DFT results

Q: What does r²SCAN give for Fe4Se3S3 (R32) (remark: doubtful: the cell and its end members may not have kept one structure)?
A: The mixing energy relative to Fe2Se3 and Fe2S3 in the R-3c structure is -29.79 meV per atom.